Simulation summary

* Ru(0001), with a quarter layer of O in hcp hollows (2×2), surface Ru atom (bonded to O and 9 Ru, and to S of the adsorbate; 1.1 Å below the adsorbate-free surface's top heavy atom; one of 2 alike) beside reacted SOCl2 (split into OS (on Ru) and 2 × Cl (on Ru)), coverage 0.99 per nm²: r²SCAN ΔSCF on r²SCAN+rVV10 geometries (remark: other products may be lower) Ru 3d5/2 binding energy (referenced to the Fermi level, calibrated to one measured line) 280.09 eV, XPS chemical shift of Ru 3d5/2 from the substrate component 0.10 eV, Ru 3d5/2 XPS shift due to initial-state effects, measured from the substrate's own peak 0.08 eV, ΔBE_final(Ru 3d5/2) vs. substrate peak 0.02 eV